formula	case	functional	remark	ΔE_seg for the most stable segregation site, bulk Cu substitutional reference (negative = attractive) [eV]
Cl at the Σ3 (111)[1-10] symmetric tilt grain boundary in fcc Cu	one solute atom per 0.66 nm²	DFT (r2SCAN)	this method missed its lab check	0.01